Calculated properties

tetragonal Zr$_2$TaN$_3$ (I4/mmm, No. 139)
functional: r²SCAN
net magnetization: 0.0 μB/atom

orthorhombic Sc$_3$Hf$_2$Si$_4$ (Pnma, No. 62)
functional: r²SCAN
net magnetization: 0.0 μB/atom

cubic Hf$_4$RuCu (F$\bar{4}$3m, No. 216)
functional: r²SCAN
net magnetization: 0.1 μB/atom

orthorhombic HfIrGa (Pnma, No. 62)
functional: r²SCAN
net magnetization: 0.0 μB/atom

Na3TlAg2O6 (C2/m)
functional: r2SCAN+rVV10
net magnetization: 0.0 μB/atom

tetragonal NaBaCa (P4/nmm, No. 129)
functional: r2SCAN+rVV10
net magnetization: 0.0 μB/atom

hexagonal platinum monogermanide (P6$_3$/mmc, No. 194)
functional: r²SCAN
net magnetization: 0.0 μB/atom

orthorhombic Cd$_2$ZnO$_3$ (Imm2, No. 44)
functional: r²SCAN
net magnetization: 0.0 μB/atom